{"compound": "YSc2Ge4", "space_group": "Immm", "system": "on the lattice of YSc2Si4", "method": "LDA", "calculated Eg [eV]": 0.00}
{"compound": "monoclinic CaGe2O5", "system": "+1.8% shear strain between [100] and [010]", "method": "HSE06", "calculated Eg [eV]": 4.63}
{"compound": "YbRuO3", "space_group": "Pnma", "method": "HSE06", "remark": "doubtful", "calculated Eg [eV]": 1.00}
{"compound": "FePt2Pd", "space_group": "Pmmm", "system": "on the lattice of FePt2Ni", "method": "HSE06", "calculated Eg [eV]": 0.00}
{"compound": "NbMoS4", "system": "2D sheet, +2% biaxial strain in its plane", "method": "LDA", "calculated Eg [eV]": 0.00}
{"compound": "SnHg2Zn3Se6", "space_group": "C2", "method": "HSE06", "calculated Eg [eV]": 0.00}
{"compound": "Ba2MnB2O6", "space_group": "C2/m", "system": "spins alternating (001) planes", "method": "DD-RSH-CAM", "calculated Eg [eV]": 7.11}
{"compound": "platinum dinitride (PtN2)", "space_group": "Pa-3", "method": "HSE06", "calculated Eg [eV]": 2.67}